Calculated properties

| compound | symmetry | system | theory | remark | result |
|---|---|---|---|---|---|
| Sr2Sn | Fm-3m | - | PBEsol on HSE06 bands+SOC | - | electron mobility at 300 K (mean over directions) 70.21 cm²/(V s); hole mobility at 300 K (mean over directions) 14.13 cm²/(V s) |
| AlO | No. 44 | - | r2SCAN | - | highest zone-centre vibration of the computed cell 732.0 cm⁻¹ |
| titanite-type CaGe2O5 | No. 15 | - | HSE06+BSE | - | refractive index at 589 nm with excitons 1.953 |
| Cd4SeO3 | P-43m | - | vdW-DF-cx | - | energy of formation -0.96 eV per atom |
| Sc3Ba3Ge2SbO14 | No. 150 | - | PBEsol | - | calculated band gap 3.43 eV |
| NaGeAs | No. 160 | - | MS1 | - | hole mass (harmonic mean over directions) 0.427 m_e |
| Hf4CN | No. 65 | - | HSE06 | - | density of states within about 0.2 eV of the Fermi level 0.329 states/eV per atom |
| SiC2N4 | No. 224 | at 2 GPa | r2SCAN+D4 | - | volume 20.5 Å³ per atom |
| Au2Ag3Ca | No. 44 | - | LDA | doubtful: it includes the strain energy of another functional's geometry | energy of formation -0.29 eV per atom |
| Cd5STe4 | I-4 | - | HSE06 | - | lattice constant a 10.15 Å; lattice constant c 6.425 Å; density 5.540 g/cm³; mean distance to the nearest neighbour 2.702 Å; mean distance from Te to its 4 nearest neighbours 2.837 Å |
| Ir2Mn | No. 65 | - | MACE-MPA-0 (machine-learned potential) | - | energy of formation -0.18 eV per atom |
| In2CuAsS2 | No. 119 | - | vdW-DF2 | without LO-TO splitting | top optical phonon 262 cm⁻¹ |
| TiSe2Br2 | C2/m | - | r2SCAN+D3(BJ) | - | calculated band gap 0.96 eV |
| PtSn2S3Se3 | No. 8 | - | DD-r2SCANH | - | calculated band gap 1.71 eV |
| Mg2CaS3 | No. 164 | - | PBEsol | - | hole mass (harmonic mean over directions) 0.502 m_e; shear modulus (Hill average) 47.12 GPa; Young's modulus (Hill average) 116.2 GPa; elastic constant C11 132.1 GPa; elastic constant C12 41.47 GPa |
| BiSeBr | No. 11 | +2.25% shear strain between [010] and [100] | LDA | - | lowest optical phonon at the zone centre (negative if imaginary) 28.94 cm⁻¹ |